{"compound": "BiTe", "space_group": "F-43m", "method": "HSE06", "calculated band gap [eV]": 0.00}
{"compound": "hexagonal gadolinium oxide", "space_group": "P-3m1", "system": "-0.8% biaxial strain parallel to (11-20)", "measured": "unstrained Gd2O3 (Ia-3): band gap 5.3 eV (approximate)", "method": "HSE06", "remark": "doubtful: the k-points may have missed a band edge, or a crossing of bands", "calculated band gap [eV]": 5.58}
{"compound": "Al2Bi2Se5", "space_group": "P-3m1", "method": "LDA", "calculated band gap [eV]": 0.00}
{"compound": "ordered Mg0.5Cd0.5H2F4", "space_group": "F222", "method": "LDA", "calculated band gap [eV]": 5.12}
{"compound": "Pb5Sn2Te7", "space_group": "Immm", "method": "HSE06", "calculated band gap [eV]": 0.80}
{"compound": "Ru3Ni2Cu", "space_group": "P4mm", "method": "LDA", "calculated band gap [eV]": 0.00}
{"compound": "NpSn3", "space_group": "P4/mmm", "measured": "NpSn3 (phase not stated): band gap 0 eV (metallic, no gap)", "method": "HISS", "calculated band gap [eV]": 0.00}
{"compound": "NbZrInAl", "space_group": "P4mm", "method": "r²SCAN+SOC", "calculated band gap [eV]": 0.00}
{"compound": "Ca4Pd3Zn", "space_group": "Pmm2", "method": "AM05", "calculated band gap [eV]": 0.00}
{"compound": "magnesium zirconate", "space_group": "R-3", "method": "HSE06", "calculated band gap [eV]": 6.31}
{"compound": "VMo3S7Se", "space_group": "P3m1", "system": "in the VSn3S7Se lattice", "method": "TM", "calculated band gap [eV]": 0.00}
{"compound": "Ti2Ru", "space_group": "P-3m1", "method": "LDA", "calculated band gap [eV]": 0.00}